Calculated properties

Formula & Space group & Theory & Result \\
\hline
lead platinum titanium oxide PbPtTiO6 & P-31c & DFT (r2SCAN) & distance between the nearest titanium and oxygen atoms 1.96 angstrom; distance between the nearest platinum and oxygen atoms 2.00 angstrom; distance between the nearest lead and oxygen atoms 2.21 angstrom \\
SrTaTeO6 & P-31c & DFT (r2SCAN) & mean Bader effective charge Q_B of Sr 1.72 e; mean Bader effective charge Q_B of Ta 2.94 e; mean Bader effective charge Q_B of Te 2.90 e; mean Bader effective charge Q_B of O -1.26 e \\
CrO2 & Pnma & r²SCAN+U & electronic DOS at the Fermi energy 0.14 per eV per atom \\
Tl2ReCl5F & I4mm & r²SCAN+rVV10 & electron band mass 7.10 m0 \\